First-principles data

a single Au adatom on Rh(111) | DFT-PBEsol | shortest distance to an Rh atom at the most stable adsorption site 2.64 Å | height above the topmost atom of the clean surface at the most stable adsorption site 2.13 Å | Bader partial charge at the energetically preferred site -0.15 e | adatom local spin magnetic moment, magnitude, by Hirshfeld analysis at the energetically most favorable site 0.00 μ_B | energy in the hcp hollow less that in the fcc hollow 0.057 eV